Within r2SCAN+rVV10, HgAl2O4 (Fd-3m) is found to have an electron density-of-states effective mass of 0.26 m_e, an electron effective mass in the lightest direction of 0.27 m_e, an electron effective mass in the heaviest direction of 0.27 m_e, an energy separation to the next conduction band at the CBM of 3.06 eV, a hole density-of-states effective mass of 5.42 m_e and a lowest hole effective mass in any crystal direction of 1.15 m_e.
AgInTe2 (I-42d) was studied in r2SCAN+rVV10, where its electron density-of-states effective mass equals 0.07 m_e, its electron effective mass in the lightest direction equals 0.07 m_e, its electron effective mass in the heaviest direction equals 0.08 m_e, its energy separation to the next conduction band at the CBM equals 1.60 eV, its hole density-of-states effective mass equals 0.57 m_e and its lowest hole effective mass in any crystal direction equals 0.39 m_e.